| Compound | System | Theory | Remark | Transition-state destabilisation relative to the clean surface, both energies referenced to the gas (positive = less stable) [eV] |
|---|---|---|---|---|
| reaction Ru(C2H5)Cp(CO)2* → Ru(cyclo[CCHCHCHCH])(C2H5)(CO)2* + H* on Ru(10-15) precovered with 8.9 NH per nm² | slab cell with a surface area of 1.69 nm² | r2SCAN+rVV10//rev-vdW-DF2 | the same calculation in rev-vdW-DF2 missed its lab check on clean surfaces' barriers; it binds differently on the clean surface | 2.73 |